DFT results

Mg3Y3CuZnAl [P-6, hexagonal], substitutional lutetium impurity at the yttrium site, 1/9 substitution by DFT-PBEsol -> energy of substitution 0.17 eV
Mg2Pd8Zn [Cmmm, orthorhombic], substitutional lithium impurity at the magnesium site, 1/6 substitution by DFT-PBEsol -> mean density of states in a window of roughly ±0.4 eV centred on E_F 0.747 states/eV per atom
TeSe2, substitutional phosphorus impurity at the selenium site in a sheet, 1/24 substitution by DFT (LDA) (remark: doubtful) -> cell spin magnetic moment 0.000 Bohr magnetons, largest single-site spin moment (m_max) 0.000 Bohr magnetons
Mg5SSe4 [Immm, orthorhombic], (010) face, 8.1 Å thin film by DFT-HSE06 -> E_vac − E_CBM 3.01 eV
K2W2O7 [P21/c, monoclinic], (010) face, 13.7 Å thin film by HSE12s -> valence band maximum below the vacuum level 6.70 eV
Ti4TaRu3Al2 [P4mm, tetragonal], (110) face, 6.4 Å thin film by DFT-r2SCAN -> mean NN distance 2.623 Å, slab thickness between the outermost nuclei 4.552 Å, minimum distance between any two atoms 2.516 Å
Nb3MnSe6 [P6322], Ti substituting for Nb (site 2 of 2), 1 in 12 by DFT-PBEsol -> mean density of states in a window of roughly ±0.4 eV centred on E_F 0.430 states/eV per atom, cell spin magnetic moment 15.72 Bohr magnetons, largest single-site spin moment (m_max) 3.739 Bohr magnetons
MgBePo2 [P-4m2, tetragonal] by DFT-HSE06 (remark: doubtful: the cell and its end members may not have kept one structure) -> enthalpy of mixing ΔH_mix from the F-43m end members BePo and MgPo 60.80 meV per atom
Y3PdIn2Al3 [P-62m, hexagonal] by vdW-DF3-opt2 -> theoretical energy band gap 0.00 eV
TiP2O6F2 [P-3m1, trigonal], isolated sheet, thickness 1 layer by SevenNet-l3i5+D3(BJ) (machine-learned potential) -> formation energy -2.55 eV per atom
MgPb3S4 [R-3m, rhombohedral], neutral sulfur-site vacancy (next to 6 Pb), 32-site supercell by DFT-HSE06 -> theoretical width of the largest electronic gap close to E_F 0.697 eV, theoretical E_LUMO − E_HOMO 0.697 eV
MgCdHgTe3 [Cm], (010) surface, 4.6 Å film by DFT (LDA) -> theoretical smallest direct gap 2.035 eV
LaAu2GaSi [P4/nmm, tetragonal], (100) face, 8.7 Å thin film by DFT-r2SCAN -> surface energy γ 1.20 J m-2
SrCa3Rh [R-3m, rhombohedral], substitutional cadmium impurity at the calcium site, 1/21 substitution by DFT-PBEsol -> energy of substitution 0.16 eV
IrSbS [Pca21, orthorhombic], (010) face, 12.0 Å thin film by DFT-PBEsol -> surface energy γ 1.67 J m-2
PbSn4Se5 [C2/m, monoclinic], (100) face, 12.2 Å thin film by DFT-HSE06 (remark: doubtful: the cells may differ in a second way, such as a distortion that only some of them made, so their differences needn't come from the stated change) -> E_vac − E_CBM 4.05 eV
VNiGe [Pnma, orthorhombic], (001) face, 10.5 Å thin film by OFR2 -> work function 4.42 eV
Nb12Ga6B5C [P-31m] by DFT-r2SCAN -> density 7.377 g/cc, mean NN distance 2.368 Å, unit-cell parameter a 5.522 Å, c 13.63 Å, C–neighbour distance averaged over the 6 closest atoms 2.193 Å, B–neighbour distance averaged over the 6 closest atoms 2.233 Å
V3Co [Pm-3n], Ru substituting for V, 1 in 24 by DFT-r2SCAN -> energy of substitution -0.06 eV
SrAuP, slab cut parallel to the (100) plane, roughly 8 angstroms thick, using the ordered phase's crystallographic axes, outermost gold atoms replaced by copper by DFT-PBEsol -> mean density of states in a window of roughly ±0.2 eV centred on E_F 0.292 states/eV per atom
NiC4N2H8O4 [C2/m, monoclinic] by optPBE-vdW -> m_h* (harmonic average over directions) 1.529 mₑ, largest single-site spin moment (m_max) 1.560 Bohr magnetons
TiTaMnIr, slab cut parallel to the (110) plane, thickness ~9 Å, Pd replacing the outermost Ir atoms by DFT-PBEsol -> work function 4.51 eV
K2LiBP2 [C2/m, monoclinic] by DFT-r2SCAN -> average volume per atom 24.6 Å³ per atom
K2HgCl4 [C2/m, monoclinic], (001) face, 13.8 Å thin film by DFT-PBEsol -> surface energy γ 0.12 J m-2